Crystal	Case	Theory	Remark	Result
amorphous SiO2 with 4.1 OH per nm²	full inhibitor layer of (3-aminopropyl)triethoxysilane (bound by APTES + H* → SiC7H18NO2* + C2H6O), 1.45 nm² cell, 1.4 molecules per nm²	rev-vdW-DF2//r²SCAN+rVV10	r2SCAN+rVV10 missed its lab check on layers' densities and losses; one patch of a glass that a learned potential made; the slab has a lower form	average ΔE of reaction per molecule -1.26 eV; reaction energy of putting back the most weakly held molecule -1.23 eV
amorphous InGaZnO4 of low density (4.75 g/cm³)	O atom (of a hydroxyl; neighbours Zn at 2.01 Å (which has 4 O), Ga at 2.15 Å (5 O), In at 2.30 Å (5 O); H at 0.993 Å; 0.99 Å from the defect) at interstitial H (charge +1; as a hydroxyl; nearest metals Zn at 2.5 Å, Ga at 2.6 Å, Zn at 2.6 Å, In at 2.6 Å and In at 2.8 Å)	LAK on r²SCAN geometries	such values missed their lab check; a learned potential made the glass	¹⁷O NMR quadrupolar coupling parameter C_Q -4.39 MHz; asymmetry parameter of the nuclear quadrupole interaction 0.41